Calculated properties

Q: What does B3LYP-D4/C-PCM with 12 explicit outer waters give for [In(C2H3N3)2(OH)(H2O)3]2+ in water (octahedral, singlet, ligand bound by 2 ring N, protonated at ring N ×2; ligand, in any protonation state: 1,2,4-triazole)?
A: The mean indium–ring nitrogen bond length is 2.236 Å, the mean In–O(hydroxido) bond length is 2.102 Å, the mean In–O(water) bond distance is 2.256 Å, the number of hydrogen bonds accepted from the solute by outer-shell water molecules is 8 and the number of hydrogen bonds accepted from outer-sphere water molecules is 5.